Computed values

Q: What does rev-vdW-DF2 give for an ordered monolayer of the phosphonic acid C11H26NO3P (R-PO(OH)2 → RPO3H* + ½ H2, R = 11-aminoundecyl) on clean ruthenium (0001) surface (remark: this kind of calculation missed its lab check)?
A: The grafting density giving the lowest per-molecule energy (of 3.17, 3.97 and 4.54) is 4.54 molecules/nm².

Task: estimate the rev-vdW-DF2 result for an ordered monolayer of the phosphonic acid C7H9O3P (R-PO(OH)2 → RPO3H* + H*, R = benzyl, H* on a surface anion) on unfunctionalized Cu2O(111) (remark: this kind of calculation missed its lab check; a non-stoichiometric surface may be more stable; at one density or more, not every molecule is bonded to the surface; at one density or more, protons moved, so the layer isn't quite the equation's product; at one density or more, includes a rearrangement of the surface).
Answer: molecular surface concentration (3.23 or 4.84, whichever has the lower energy per molecule) 3.23 molecules/nm²

Q: What does optB88-vdW on rev-vdW-DF2 geometries give for an ordered monolayer of the thiol C2H6S (R-SH → RS* + H*, R = ethyl, H* on a surface anion) on clean (-111) surface of monoclinic HfO2 (remark: this kind of calculation missed its lab check; at one density or more, protons moved, so the layer isn't quite the equation's product)?
A: The molecular surface concentration (2.29 or 4.58, whichever has the lower energy per molecule) is 2.29 molecules/nm².

Task: estimate the rev-vdW-DF2 result for an ordered monolayer of the carboxylic acid C12H24O2 (R-COOH → RCOO* + H*, R = undecyl, H* on a surface anion) on bare anatase TiO2(101) (remark: this kind of calculation missed its lab check).
Answer: grafting density giving the lowest per-molecule energy (of 2.58, 3.45 and 5.17) 3.45 molecules/nm²

Task: estimate the BEEF-vdW on rev-vdW-DF2 geometries result for an ordered monolayer of the thiol C12H26S (R-SH → RS* + ½ H2, R = dodecyl) on clean copper (111) surface (remark: this kind of calculation missed its lab check; without the metal adatoms that real thiolates bind).
Answer: grafting density giving the lowest per-molecule energy (of 3.64, 4.55 and 5.21) 4.55 molecules/nm²

Task: estimate the rev-vdW-DF2 result for an ordered monolayer of the carboxylic acid C3H6O2 (R-COOH → RCOO* + ½ H2, R = ethyl) on clean tungsten (110) surface (remark: this kind of calculation missed its lab check; at one density or more, a carboxylate has bent over, and binds through its carbon too).
Answer: grafting density giving the lowest per-molecule energy (of 3.54, 4.04 and 4.72) 4.72 molecules/nm²

Task: estimate the BEEF-vdW on rev-vdW-DF2 geometries result for an ordered monolayer of the sulfonic acid C8H18O3S (R-SO3H → RSO3* + H*, R = octyl, H* on a surface anion) on bare monoclinic WO3(001) (remark: this kind of calculation missed its lab check; at one density or more, protons moved, so the layer isn't quite the equation's product).
Answer: molecular surface concentration (1.84 or 3.69, whichever has the lower energy per molecule) 1.84 molecules/nm²

Task: estimate the rev-vdW-DF2 result for an ordered monolayer of the thiol C6H6S (R-SH → RS* + ½ H2, R = phenyl) on clean silver (111) surface (remark: this kind of calculation missed its lab check; without the metal adatoms that real thiolates bind).
Answer: grafting density giving the lowest per-molecule energy (of 3.47, 3.97 and 4.63) 3.47 molecules/nm²

Task: estimate the BEEF-vdW on rev-vdW-DF2 geometries result for an ordered monolayer of the aminosilane C10H17NSi (O-H* + R-SiMe2(NMe2) → O-SiMe2R* + HNMe2, R = phenyl) on hydroxylated α-Al2O3(0001), with 15.3 bridging OH per nm² (remark: this kind of calculation missed its lab check; at one density or more, includes a rearrangement of the surface).
Answer: grafting density giving the lowest per-molecule energy (of 2.04, 2.56 and 3.41) 2.04 molecules/nm²

Task: estimate the optB88-vdW on rev-vdW-DF2 geometries result for an ordered monolayer of the alkyne C6H10 (R-C≡CH → RCC* + ½ H2, R = butyl) on unfunctionalized TiN(100) (remark: this kind of calculation missed its lab check).
Answer: grafting density giving the lowest per-molecule energy (of 3.2, 3.74 and 4.48) 3.20 molecules/nm²

Q: What does r²SCAN+rVV10 on rev-vdW-DF2 geometries give for an ordered monolayer of the thiol C11H24S (R-SH → RS* + H*, R = undecyl, H* on a surface anion) on clean (-111) surface of monoclinic ZrO2 (remark: this kind of calculation missed its lab check; at one density or more, protons moved, so the layer isn't quite the equation's product)?
A: The molecular surface concentration (2.25 or 4.51, whichever has the lower energy per molecule) is 2.25 molecules/nm².

Task: estimate the r²SCAN+rVV10 on rev-vdW-DF2 geometries result for an ordered monolayer of the amine C18H39N (R-NH2 → RNH2*, R = octadecyl) on clean cobalt (0001) surface (remark: this kind of calculation missed its lab check).
Answer: grafting density giving the lowest per-molecule energy (of 3.81, 4.76 and 5.44) 3.81 molecules/nm²

Q: What does rev-vdW-DF2 give for an ordered monolayer of the amine C18H39N (R-NH2 → RNH2*, R = octadecyl) on clean molybdenum (110) surface (remark: this kind of calculation missed its lab check)?
A: The grafting density giving the lowest per-molecule energy (of 3.58, 4.09 and 4.77) is 3.58 molecules/nm².

Q: What does r²SCAN+rVV10 on rev-vdW-DF2 geometries give for an ordered monolayer of the silanetriol C12H12O3Si (O-H* + R-Si(OH)3 → O-Si(OH)2R* + H2O, R = biphenyl-4-yl) on α-quartz SiO2(0001) with a surface concentration of geminal silanols of 9.7 × 10¹⁴ cm⁻² (remark: this kind of calculation missed its lab check; the silanes aren't cross-linked; at one density or more, includes a rearrangement of the surface)?
A: The molecular surface concentration (3.25 or 4.87, whichever has the lower energy per molecule) is 3.25 molecules/nm².

Task: estimate the rev-vdW-DF2 result for an ordered monolayer of the silanetriol C6H8O3Si (O-H* + R-Si(OH)3 → O-Si(OH)2R* + H2O, R = phenyl) on β-Si3N4(0001) with 6.0 OH and 6.0 NH per nm² (remark: this kind of calculation missed its lab check; the silanes aren't cross-linked).
Answer: molecular surface concentration (2 or 4, whichever has the lower energy per molecule) 2.00 molecules/nm²